monoclinic PbHg2ZnSe4 in Pm, no. 6
functional: r²SCAN
conduction-band effective mass: 0.37 mₑ

monoclinic ordered NaAlS1.5Te0.5 in C2, no. 5
functional: GGA-PBEsol
conduction-band effective mass: 0.27 mₑ

trigonal CsPbO6I in P312, no. 149
functional: GGA-PBEsol
conduction-band effective mass: 0.52 mₑ

Ba4BiCl5 in Immm
functional: HSE
conduction-band effective mass: 0.43 mₑ

orthorhombic Li2GeSe3 in Imm2, no. 44
functional: DFT-LDA
conduction-band effective mass: 0.31 mₑ

tetragonal ordered CsO4I0.5Br0.5 in I-4m2, no. 119
functional: DFT-LDA
conduction-band effective mass: 0.47 mₑ

monoclinic Sr2Ca4TeSeS4 in C2, no. 5
functional: r²SCAN
remark: doubtful
conduction-band effective mass: 0.42 mₑ

Sn5Pb3O12 in P1
functional: DFT-LDA
conduction-band effective mass: 1.16 mₑ